compound & space group & method & shear modulus of elasticity [GPa] & tensile modulus [GPa] & Poisson coefficient & D$_{calc}$ [g/cm³] & bulk modulus [GPa] & universal anisotropy factor A$_U$ \\
\hline
intermetallic SrPtAl$_2$ & Cmcm & r²SCAN & 39.0 & 97.5 & 0.25 & 6.26 & 61.8 & 0.79 \\